First-principles data

With r²SCAN on r²SCAN+rVV10 geometries, we obtain for a surface O atom (bonded to Si, and to Al of the adsorbate; level with the adsorbate-free surface's top heavy atom) beside reacted Al(NMe2)3 (turned into C6H19AlN3 (with H from the slab, on O)) on α-cristobalite SiO2(101) with 4.9 single silanols per nm² (coverage 0.61 per nm²) (remark: other products may be lower) a ground-state q_Bader(O) of -1.62 e and a Q_Bader of O (final state, incl. core-hole charge) of -0.89 e.